{"compound": "Si28B6P4O75 model of BPSG with three B and two P for every 14 Si", "system": "reaction B-O + H2S → B-SH + H-O of one molecule with one B-O bond, single reactive B–O bond (1.37 Å, chosen for low TS energy), attacked B coordinated to 3 O, leaving O coordinated to 1 B and 1 Si, making 127° with the bond, molecule sitting beside it before reacting", "method": "r2SCAN+rVV10", "remark": "the glass is a bond-switching model", "Bader charge on B at the site of attack [e]": 2.43, "Bader effective charge of the departing O atom [e]": -1.63, "atoms-in-molecules (AIM) net charge of the molecule's sulfur [e]": 0.14, "atoms-in-molecules (AIM) net charge of the transferred hydrogen [e]": -0.03}
{"compound": "amorphous SiBCN with 8 at.% H (Si28B24N54C8H10 model)", "system": "reaction B-C + CH3OH → B-OCH3 + H-C of one molecule with one B-C bond, at one 1.65 Å bond picked for a low transition state, with the attacked B bonded to 2 N and 1 C, and the leaving C to 3 B and 1 Si at angles of 103°, 113° and 117° to the bond, before the molecule comes", "method": "r2SCAN+rVV10", "remark": "the glass is a bond-switching model", "Bader charge on B at the site of attack [e]": 2.12, "Bader effective charge of the departing C atom [e]": -2.61}